Simulation summary

Compound, Symmetry, System, Functional, Remark, Result
alpha-aluminium oxide, -, "oxygen-site selenium (SeO), total spin moment of 1 μB in the +5 charge state and 0 μB in the +4 charge state", DD-r2SCAN, it has rearranged away from the named sites; an unsure charge correction, (+5/+4) transition level above the valence band 2.08 eV; (+5/+4) transition level below the conduction band 8.07 eV
Co substituting for Pt in free-standing monolayer 1T-PtS2, -, -, HSE06, such values missed their lab check, (0/-1) acceptor level above the valence band 1.22 eV; (0/-1) acceptor level below the conduction band 1.47 eV; (0/-1) charge transition level relative to the vacuum level -5.80 eV
indium gallium zinc oxide, No. 10, "zinc-site lithium (LiZn), ordered cations, spin moment of 1 μB in the 0 charge state and 0 μB in the -1 charge state", HSE06, -, (0/-1) acceptor level above the valence band 0.62 eV; (0/-1) acceptor level below the conduction band 2.40 eV
cristobalite-like GeSe2, I-42d, "vanadium (V, which isn't a vacancy) on Ge's site", HSE06, less sure for a partly filled d or f shell; the host's gap may be too narrow; this method missed its lab check, (0/-1) acceptor level above the valence band 1.07 eV; (0/-1) acceptor level below the conduction band 1.40 eV